compound	system	method	remark	result
amorphous In-Ga-Zn oxide (In:Ga:Zn = 2:1:2)	O atom (neighbours Zn at 1.96 Å (which has 3 O), In at 2.16 Å (6 O), In at 2.16 Å (5 O), In at 2.31 Å (6 O); 3.15 Å from the defect) at an O vacancy (charge +1; the missing O was bonded to 1 In and 3 Zn; nearest metals Zn at 1.5 Å, Zn at 2.1 Å, In at 2.5 Å, Zn at 3.5 Å and Ga at 3.6 Å)	r²SCAN	a learned potential made the glass; it may ionize in a larger cell; this form is never the stable one in HSE06	net s spin on the atom (in its PAW sphere) 0.003 electrons; net p spin on the atom (in its PAW sphere) 0.028 electrons
H loss from adsorbed C₂H₅ to give CH₃CH* and H* on β-Mo₂N(001) with Mo/N termination	-	RPBE//rev-vdW-DF2	-	activation barrier from the adsorbed reactant 0.80 eV